Calculated properties

transition-state theory with Eckart tunneling on PBE0-D3(BJ)//ωB97X-D3(BJ) predicts that the exchange reaction SiH3F(g) + BH3(g) → SiH4(g) + BH2F(g) (remark: not checked against measurements) has a log10 of the rate constant in cm³ molecule⁻¹ s⁻¹ (100 °C, high-pressure limit) of -17.8, a log10 of the rate constant in cm³ molecule⁻¹ s⁻¹ (200 °C, high-pressure limit) of -16.7, a log10 of the rate constant in cm³ molecule⁻¹ s⁻¹ (300 °C, high-pressure limit) of -15.9 and a log10 of the rate constant in cm³ molecule⁻¹ s⁻¹ (400 °C, high-pressure limit) of -15.4.
TASK on r2SCAN geometries predicts that InAlP2(P-4m2):Ge_P 3.12%, 6.8×10²⁰ cm⁻³ (atomically ordered alloy, neutral dopants on a regular lattice, r2SCAN cell of the dopant-free crystal, SOC off) (remark: not checked against measurements; the valence band edge is ill-defined) has a shift on doping of the lowest level into which the valence band edge splits (minority spin) of -0.227 eV, a spectral weight of the lowest level into which the valence band edge splits (minority spin) of 29 %, a shift on doping of the second-lowest level into which the valence band edge splits (minority spin) of 0.134 eV, a spectral weight of the second-lowest level into which the valence band edge splits (minority spin) of 45 %, a shift on doping of the third-lowest level into which the valence band edge splits (minority spin) of 0.668 eV and a spectral weight of the third-lowest level into which the valence band edge splits (minority spin) of 20 %.
LAK with a full core hole on r2SCAN geometries predicts that an O atom (neighbours Ga at 1.80 Å (which has 4 O), Ga at 1.83 Å (4 O), Ga at 2.00 Å (5 O)) in amorphous ternary oxide containing indium and gallium in a mole ratio of 1 to 5 (quenched, defect-free, sample ID 7, 1 eV broadening applied, energy calibrant: measured ZnO peak) (remark: not checked against measurements; a learned potential made the glass) has a peak cross-section of the O K-edge absorption (1st of 4 peaks) of 0.99 Mb, a peak cross-section of the O K-edge absorption (2nd of 4 peaks) of 0.93 Mb, a peak cross-section of the O K-edge absorption (3rd of 4 peaks) of 0.81 Mb and a peak cross-section of the O K-edge absorption (4th of 4 peaks) of 0.42 Mb.
r2SCAN predicts that an O atom (bonded to 3 In, 1 Ga and 1 Zn; to 1 In, 1 Ga and 1 Zn without the defect; 2.62 Å from the defect) at an O vacancy with one H 4.2 Å away (charge -1; as H on metal; the missing O was bonded to 2 In and 2 Ga; the metals nearest to the vacant site are In at 1.6 Å, Zn at 1.8 Å, Ga at 1.9 Å, Ga at 3.1 Å and Ga at 3.6 Å) in amorphous oxide with a metal composition of In:Ga:Zn = 2:3:1 (remark: not checked against measurements; a learned potential made the glass; it may ionize in a larger cell; metals trap two of the electrons, and in HSE06 such forms are almost never as stable as charge +1; without the cell's charged background, about 0.2 eV higher per unit of positive charge; with the core hole its sign may differ) has an initial-state O 1s binding-energy shift (relative to its element's mean in the defect-free film) of -0.71 eV and an initial-state O 1s binding-energy shift (relative to the same atom without the defect) of 0.02 eV.
LAK on r2SCAN geometries predicts that an In atom (bonded to 5 O at 2.07 to 2.32 Å) in amorphous ternary oxide containing indium and zinc in a mole ratio of 1 to 5 (non-defective cell, melt-quench realization 4) (remark: such values missed their lab check, which had only other elements; a learned potential made the glass) has a quadrupole coupling C_Q of ¹¹⁵In of -274 MHz.
transition-state theory on r2SCAN+rVV10 predicts that one H2 molecule in Zr2Al2O7 glass (at the bottleneck of one simulation cell, centered 1.3 Å from the nearest atom of the unperturbed glass, shortest guest–host contact H···O 1.61 Å) (remark: not checked against measurements; a learned potential made the glass; bonds of the glass change; for the intact gas, which may also react with the glass; the gas reacts beyond the saddle; uncertain by an order of magnitude or more; a real film may be far more permeable) has a log10 of the permeability in mol/(m s Pa) (that cell's, dilute gas, 25 °C) of -55.1, a log10 of the permeability in mol/(m s Pa) (that cell's, dilute gas, 200 °C) of -39.9 and a log10 of the permeability in mol/(m s Pa) (that cell's, dilute gas, 400 °C) of -32.2.
r2SCAN+rVV10 predicts that the reaction AsH3(g) → AsH2* + H* (dissociative adsorption; AsH2 goes to the Ga atom and H to the Sb atom) at two bonded surface atoms (bare Ga and bare Sb) on GaSb(110) surface without adsorbates (lateral cell area of 1.58 nm²) (remark: not checked against measurements) has an adsorption energy before reaction (negative if bound) of -0.63 eV and a reaction energy (from the separated reactants to the product) of -0.23 eV.
harmonic transition-state theory on rev-vdW-DF2 gives the reaction Rh(CH2CHCH2)3* + O* → Rh(CH2CHCH2)2* + CH2CH(CH2)O* on Rh(100) (remark: this method missed its lab check on barriers; the barrier may be far too high, as the path may not begin at the reactant's lowest pose; the path may not begin at the reactant's pose; DFT didn't follow the whole path) a log10 of the backward rate constant in s⁻¹ (300 °C, per site at unit coverages) of 3.0.
r2SCAN molecular dynamics predicts that the recoil ejection of MoH from the surface of initially clean Mo(110) surface with H at a coverage of 10.7 × 10¹⁴ cm⁻² (outward-normal kick to the whole MoH group incl. shared ligands, 10 Mo-Mo, 2 Mo-H and 2 H-Mo bonds to the surface, Mo 1.06 Å below the highest atom, 0.84 nm² cell, 0 K, single trajectory at 8.915 eV recoil, departing fragment = kicked atoms plus ligands still attached, minus any that broke away) has a rise of the departing fragment (at 132.98 fs) of 3.52 Å, a rise of the departing fragment (at 170.59 fs) of 4.02 Å and a rise of the departing fragment (at 207.7 fs) of 4.50 Å.
HSE06 on r2SCAN geometries gives an O atom (bonded to 1 In and 2 Ga; 3.26 Å from the defect) at interstitial H (charge -1; as a hydroxyl; nearest metals Ga at 2.7 Å, Ga at 2.7 Å, In at 2.8 Å, In at 2.8 Å and Ga at 3.2 Å) in amorphous ternary oxide containing indium and gallium in a mole ratio of 3 to 1 (remark: such values missed their lab check; a learned potential made the glass; metals trap two of the electrons, and in HSE06 such forms are almost never as stable as charge +1; includes a lasting rearrangement of the glass) a quadrupole coupling C_Q of ¹⁷O of 4.63 MHz.
r2SCAN+rVV10 gives a single Ti adatom on 1L-MoTe2 (unreacted adsorbed state) (remark: this method missed its lab check) a binding energy against the free atom (positive if bound) of 1.82 eV.
r2SCAN+rVV10 gives the etch step (*N)(*O)2SiF + HCl(g) → (*N)(*O)SiClF + *OH (HCl breaking the Si-O back bond) on a-Si2N2O (1.7 NH2 nm⁻², 3.4 OH nm⁻², 3.4 NH nm⁻²) (Si site, starting neighbours F 1.59 Å, O 1.62 Å, O 1.62 Å, N 1.70 Å, the 1.62 Å bond breaks, 1.18 nm² surface cell) (remark: not checked against measurements; a proton is already shared or passed in the adsorbed state; one patch of a glass that a learned potential made; one site of one small amorphous model; the surface is metastable, as it has a lower form) an adsorption energy before reaction (negative if bound) of -0.72 eV.
G0W0@ωB97X-D3(BJ)//ωB97X-D3(BJ) predicts that gaseous Sn(NEtMe)3 (name: tris(ethylmethylamido)tin) (remark: not checked against measurements) has a binding energy of occupied level 13 (counted from the highest, with levels of like energy grouped) of 13.4 eV, a binding energy of occupied level 14 (counted from the highest, with levels of like energy grouped) of 13.7 eV, a binding energy of occupied level 15 (counted from the highest, with levels of like energy grouped) of 14.1 eV, a binding energy of occupied level 16 (counted from the highest, with levels of like energy grouped) of 14.5 eV, a binding energy of occupied level 17 (counted from the highest, with levels of like energy grouped) of 15.0 eV and a binding energy of occupied level 18 (counted from the highest, with levels of like energy grouped) of 15.4 eV.
binary-encounter-Bethe (BEB) theory on G0W0 levels//ωB97X-D3(BJ) gives gaseous SiCl(NMe2)3 (name: chlorotris(dimethylamino)silane) (remark: this method missed its lab check) a peak total electron-impact ionization cross section of 32.3 Å².
PBEsol ΔSCF on r2SCAN geometries gives the Hf(Zr)-La(Zr) complex in m-O2Zr (charge -1, atom: O with 2 Zr at 2.13 to 2.20 Å, 1 Hf at 2.14 Å and 1 La at 2.33 Å, 2.1 Å from the defect) (remark: such values missed their lab check) a core-level O 1s binding-energy shift (relative to the same site in the perfect crystal) of -0.23 eV and a core-level O 1s binding-energy shift (relative to the mean over O's sites in the perfect crystal) of -0.01 eV.
RPBE predicts that Zn diffusion along the (11-21)[1-100] symmetric tilt grain boundary in hcp Ru (remark: the same calculation in r2SCAN missed its lab check) has a migration barrier of the pair of substitutional Zn and a vacancy on Ru sites (along [1-100]) of 1.35 eV and a migration barrier of the pair of substitutional Zn and a vacancy on Ru sites (along [11-2-6]) of 1.35 eV.
r2SCAN on HSE06 geometries gives the Zn(Al)-Zn(Al) complex in sapphire (Al2O3) (charge +1, spin 3/2, about C1 symmetry, nucleus: O with 2 Al at 1.87 to 1.95 Å and 2 Zn at 1.99 to 2.05 Å, with the most spin) (remark: the ground state is unsure) a quadrupole coupling eQVzz/h of ¹⁷O of -7.04 MHz and a net spin on the atom (in its Voronoi cell) of 0.366 electrons.
DLPNO-CCSD(T)/CBS//B3LYP-D4 plus ωB97M-V/SMD solvation gives the aqueous transformation of the reactants HCl and Sc(OH)2(NHScF(OH)(H2O))(H2O) into the products Sc(OH)2(NH2)(H2O) and ScFCl(OH)(H2O) (1 M undissociated species in pure water, implicit solvent only) (remark: checked against only a few measurements) a Gibbs energy of reaction at 25 °C of -114.2 kJ/mol.
ωB97M-V/SMD//B3LYP-D4 predicts that the formation of H2O and Si(OH)3(OPH2) from H2O2 and Si(OH)3(PH2) in aqueous solution (1 M undissociated species in pure water, implicit solvent only) (remark: checked against only a few measurements) has a Gibbs energy of reaction at 25 °C of -405.9 kJ/mol and an electronic energy of reaction of -422.5 kJ/mol.
HSE06 on r2SCAN geometries predicts that a Zn atom (bonded to 4 O; 3.15 Å from the defect) at an O vacancy holding one H (charge -1; as H on metal; the missing O was bonded to 3 In and 1 Zn; nearest metals Zn at 1.7 Å, In at 1.9 Å, In at 2.7 Å, Zn at 3.1 Å and In at 3.2 Å) in amorphous oxide with a metal composition of In:Ga:Zn = 5:1:6 (remark: such values missed their lab check; a learned potential made the glass; metals trap two of the electrons, and in HSE06 such forms are almost never as stable as charge +1) has a quadrupole coupling C_Q of ⁶⁷Zn of -16.6 MHz.
HSE06 ΔSCF on r2SCAN+rVV10 geometries predicts that a C atom (in C4F3; bonded to F and C, and to Al of the surface) of reacted hexafluorobutadiene (split into 3 × F (on Al) and C4F3 (on Al and N)) on AlN(10-10) (clean surface) (areal coverage of 1.08 per square nanometer) (remark: not checked against measurements; other products may be lower) has a core-level C 1s binding-energy shift (relative to C bonded to 2 F and C in gaseous C4F6) of -5.94 eV.
RPBE predicts that AlP in #216 (tensile axis ∥ [100], all other σij = 0) has a true tensile stress (at 15% tensile strain) of 15.5 GPa, a true tensile stress (at 17.5% tensile strain) of 18.1 GPa, a true tensile stress (at 20% tensile strain) of 20.6 GPa, a true tensile stress (at 22.5% tensile strain) of 22.9 GPa, a true tensile stress (at 25% tensile strain) of 25.0 GPa and a true tensile stress (at 27.5% tensile strain) of 26.8 GPa.
r2SCAN-D4//ωB97X-D3(BJ) predicts that a ligand-exchange intermediate for WOF4(g) + In(CH3)3(g) → WO(CH3)F3(g) + In(CH3)2F(g) (singlet, with both the reactant and the product bonds) (remark: not checked against measurements) has an enthalpy at 298 K relative to the separated reactants of -38.2 kJ/mol.
r2SCAN+rVV10 predicts that a surface O atom (bonded to H and 2 Ti; donating an H bond to N; level with the adsorbate-free surface's top heavy atom) beside the adsorbed product of the step N2H4 → NHNH2* + H* (N2H4 dissociates at a bond to H) on bare r-TiO2(110) (rutile phase) (areal coverage of 0.87 per square nanometer) (remark: the product may have lower forms) has a bond length O-H of 0.97 Å, a shortest bond length O-Ti of 2.01 Å, a longest bond length O-Ti of 2.02 Å and a hydrogen-bond length from H to its acceptor (donated to N) of 2.27 Å.
RPBE//rev-vdW-DF2 gives the reaction CH3OH* → CH3O* + H* on Ir(211) precovered with 1.8 CH2CHCH2 per nm² (1.09 nm² cell) an activation barrier from the adsorbed reactant of 0.44 eV, a reverse activation barrier from the separately adsorbed products of 1.16 eV and an energy of the transition state less that on the clean surface, both relative to the gas of 0.15 eV.
PBEsol gives rutile-phase TiO2 containing 2 La and 1 W in place of Ti atoms per 16 formula units (lowest-energy configuration found, relaxed to zero stress, space group P1, parent rutile axes with a ≤ b) (remark: the same calculation in r2SCAN+rVV10 missed its lab check; the rutile cell is partly reconstructed; the rutile cell can't hold a distortion that may lower it; the cell is polar, so this may be a frozen ferroelectric's response; undoped rutile TiO2 comes out much too soft) a soft-mode frequency along a of 48 cm-1, a soft-mode frequency along b of 214 cm-1, a soft-mode frequency along c of 115 cm-1, a soft-mode share of the ionic permittivity along a of 0.09, a soft-mode share of the ionic permittivity along b of 0.13 and a soft-mode share of the ionic permittivity along c of 0.15.
HSE06 on r2SCAN geometries gives Be-substituted AlAs (F-43m, Al-site dopant fraction 6.25%, dopant concentration 1.4×10²¹ cm⁻³) (periodic neutral impurities, r2SCAN lattice of the undoped host, spin-orbit coupling neglected) (remark: not checked against measurements) a number of free holes per dopant of 1 and a calculated band gap of the undoped host of 2.085 eV.
LAK on r2SCAN geometries gives an O atom (bonded to 1 In, 1 Ga and 2 Zn; 2.96 Å from the defect) at an O vacancy holding one H (charge -1; as H on metal; the missing O was bonded to 2 Ga and 2 Zn; nearest metals Ga at 1.6 Å, Zn at 1.7 Å, Zn at 2.0 Å, Ga at 2.5 Å and Zn at 3.4 Å) in amorphous InGaZnO4 (cooled at 3 K/ps) (remark: such values missed their lab check; a learned potential made the glass; it may ionize in a larger cell; metals trap two of the electrons, and in HSE06 such forms are almost never as stable as charge +1) a quadrupole coupling C_Q of ¹⁷O of 2.39 MHz.
harmonic transition-state theory on rev-vdW-DF2 predicts that the loss of one F atom from adsorbed SiFI to the Si/Ti-terminated Ti5Si3(0001) surface, leaving SiI* and F* (remark: this method missed its lab check on barriers; the program warned about an electronic state; the barrier may be too low, as DFT didn't follow the whole path) has a log10 of the forward rate constant in s⁻¹ (200 °C) of 9.9, a log10 of the forward rate constant in s⁻¹ (300 °C) of 10.5, a log10 of the forward rate constant in s⁻¹ (400 °C) of 10.8 and a log10 of the backward rate constant in s⁻¹ (300 °C, per site at unit coverages) of 3.6.
PBEsol on HSE06 geometries predicts that Al on Sn's site next to F on O's site in rutile SnO2 in P42/mnm (charge +1, spin 1/2, about Cs symmetry, nucleus: Sn with 6 O at 2.05 to 2.11 Å, 4.62 Å from the atom with the most spin, mean of 2 alike) (remark: the isotropic part lacks core polarization) has an isotropic ¹¹⁹Sn hyperfine coupling a of 37.7 MHz and an axial ¹¹⁹Sn hyperfine coupling b (A∥ = a + 2b) of -0.65 MHz.
LDA gives a bilayer of α-In2Se3-type Al2Se3 (fourfold side down) in AbBcA BaAcB stacking (stacking order: bottom → top, anions: uppercase) (remark: not checked against measurements; rough, as the gap is nearly or fully closed) a valence band maximum relative to the vacuum above of -6.629 eV and a conduction band minimum relative to the vacuum above of -6.578 eV.
r2SCAN-D4/SMD//B3LYP-D4 with no outer waters gives the aqueous conversion of [Bi(C6H4O2)(OH)(H2O)2] (roughly square pyramidal, singlet, ligand bound by 2 phenolic O) to [Bi(C6H4O2)(OH)(H2O)] (seesaw, singlet, ligand bound by 2 phenolic O) (balanced by liquid water; ligand, in any protonation state: catecholate) (remark: not checked against measurements) a standard Gibbs energy change at 25 °C of -4.2 kJ/mol.